{"compound": "B4Mn2Ta", "space_group": "#71", "method": "WC", "theoretical band gap [eV]": 0.00}
{"compound": "C4Ge2Si3Sn3", "space_group": "#156", "system": "at p = 4 GPa", "method": "HSE06", "theoretical band gap [eV]": 0.00}
{"compound": "BaBiFTe2", "space_group": "#12", "method": "HSE06+D3(BJ)", "theoretical band gap [eV]": 0.96}
{"compound": "Al6PAs5", "space_group": "R3", "method": "LC-ωPBE", "theoretical band gap [eV]": 6.85}